DFT results

According to r²SCAN, CuGaO3 in Ibca has a ΔE_f of -1.3 eV/atom.

At the r²SCAN level, CrNiC in Pnma shows a V/N of 9 Å^3/atom.

According to r²SCAN, FeNi2 in Immm has a ΔE_f of -0.1 eV/atom.

At the HSE level, KNaO4Ru in Pna21 shows a calculated band gap E_g of 2.5 eV.

According to r²SCAN, Fe2PdRu in Fm-3m has a maximum magnetic moment on an individual atom of 3.36 μ_B, a saturation magnetisation μ_0M_s of 0.00 T, an absolute spin polarisation at the Fermi level of 0.00 % and a magnetic energy difference ΔE = E_other − E_FM (lowest-energy other order) of -110 meV per magnetic atom.

According to r²SCAN, GaO5ScSi in P-1 has a mass per unit volume of 4.28 g/cm³, a formation energy with respect to competing phases of 63 meV per atom and an energy of cohesion of 6.17 eV/atom.

At the r²SCAN level, Ga2PV5 in I4/mcm shows a ΔE_f of -0.5 eV/atom.

At the r2SCAN+rVV10 level, C5Cu in R-3m shows a ΔE_f of 0.1 eV/atom.

At the r²SCAN level, NiRuW in P21/m shows a ΔE_f of 0.0 eV/atom.

According to r2SCAN+rVV10, Fe3Sb2 in P21/m has a ΔE_f of 0.1 eV/atom.

At the r²SCAN level, Eu2Y2Se5 in P21/c (remark: the magnetic order is undecided) shows a total magnetic moment per atom of 1.6 μB/atom.

At the r²SCAN level, Co19IrY4 in Imm2 shows a V/N of 14 Å^3/atom.

At the HSE level, AlCr4LiS8 in F-43m shows a calculated minimum direct energy gap of 2.71 eV.

At the r2SCAN+U level, pyroxene Ge2MnO6Sr shows a calculated minimum direct energy gap of 1.98 eV.

At the r2SCAN+U level, YCu3GaTc3O12 in R-3 shows a modulus of elasticity in shear of 99 GPa and a Young's modulus of 260 GPa.

At the r²SCAN level, Mn3NiSi4 in P21 shows a formation energy with respect to competing phases of 28 meV per atom.

According to r²SCAN, BCu2Nb2 in C2/m has a total magnetic moment per atom of 0.0 μB/atom.

According to HSE, Ba4O18Sn3Sr2Tc3 in P4/mbm has a calculated minimum direct energy gap of 2.20 eV, a mass per unit volume of 6.96 g/cm³ and a formation energy with respect to competing phases of 11 meV per atom.

At the r²SCAN level, MnNb2N3 in Cmcm shows a ΔE_f of -1.1 eV/atom.

According to r2SCAN+rVV10, BIr3Sb in P21/m has a mass per unit volume of 15.99 g/cm³, a formation energy with respect to competing phases of 186 meV per atom, an energy of cohesion of 6.43 eV/atom and a density of states at the Fermi level of 0.64 per eV per atom.

At the r²SCAN level, CuO4Rb2V in C2/m shows a ΔE_f of -2.1 eV/atom.

According to r²SCAN, CuO6Sc3 in C2/m has a V/N of 11 Å^3/atom.

According to r2SCAN+rVV10, Bi2P3Sb3 in P4/mmm has a mass per unit volume of 7.18 g/cm³, a formation energy with respect to competing phases of 313 meV per atom, an energy of cohesion of 2.71 eV/atom and a density of states at the Fermi level of 0.41 per eV per atom.

At the GGA-PBEsol level, C5Co2NZr6 in Pmmm shows a mass per unit volume of 6.95 g/cm³, a formation energy with respect to competing phases of 65 meV per atom and a density of states at the Fermi level of 0.35 per eV per atom.